rev-vdW-DF2 predicts that Ge5SSe5Te4 (P3m1) has a heat of formation of -0.06 eV per atom.
PET-OMat-S (machine-learned potential) gives Co2SSe (I-42d) a heat of formation of -0.22 eV per atom.
AM05 gives UNiP2 (P4/nmm) (remark: doubtful: it includes the strain energy of another functional's geometry) a heat of formation of -0.83 eV per atom.
HSE gives HfMoSi3C5 (P3m1) (remark: doubtful: it includes the strain energy of another functional's geometry) a heat of formation of 0.01 eV per atom.
GGA-PBEsol gives TbPtP (F-43m) a heat of formation of -1.03 eV per atom.
r²SCAN gives Cs2SnO2 (P-1) a heat of formation of -1.54 eV per atom.
GGA-PBEsol predicts that Cs2CeCl6 (Fm-3m) has a heat of formation of -2.10 eV per atom. Experiment gives Cs2CeCl6 (phase not stated) a formation enthalpy of -1974.1 kJ/mol, or -2.2733 eV/atom (298 K).
r2SCAN+SOC predicts that Ba4Mg3Cd (P4/mmm) has a heat of formation of -0.13 eV per atom.
WC gives Pb2Mg2SeTe3 (P-4m2) (remark: doubtful: it includes the strain energy of another functional's geometry) a heat of formation of -0.52 eV per atom.
r²SCAN predicts that CdSc2O4 (P-42m) has a heat of formation of -2.79 eV per atom.
r²SCAN predicts that YGe (F-43m) has a heat of formation of 0.04 eV per atom.
r²SCAN predicts that PdCuAsO (P4/nmm) (remark: doubtful) has a heat of formation of -0.36 eV per atom.